Calculated properties

crystal & system & theory & remark & negative of the energy of occupied level 12 relative to vacuum, counted from the highest, degenerate levels grouped [eV] & negative of the energy of occupied level 13 relative to vacuum, counted from the highest, degenerate levels grouped [eV] & negative of the energy of occupied level 14 relative to vacuum, counted from the highest, degenerate levels grouped [eV] & negative of the energy of occupied level 15 relative to vacuum, counted from the highest, degenerate levels grouped [eV] \\
\hline
gaseous SeMe(tBu) & name: (tert-butyl)(methyl)selenium & G0W0@ωB97X-D3(BJ)//ωB97X-D3(BJ) & not checked against measurements & 20.3 & 22.5 & 23.5 & 25.7 \\